First-principles data

Task: estimate the HSE06+D3 result for Pb4H6Cl10Si4 in P-1.
Answer: cell length a 6.983 Å, unit-cell parameter b 9.768 Å, lattice parameter c 10.12 Å, theoretical density 3.237 g/cm³, mean nearest-neighbour distance 1.927 Å and shortest bond length from Pb to its first coordination sphere 1.756 Å

Task: estimate the r²SCAN result for ordered W0.5Mo0.5O3 in No. 123 (at 2.5 GPa).
Answer: cell length a 3.788 Å, lattice parameter c 7.576 Å, theoretical density 5.739 g/cm³, mean nearest-neighbour distance 1.892 Å, shortest bond length from W to its first coordination sphere 1.894 Å and distance from W to its farthest first-shell neighbor 1.899 Å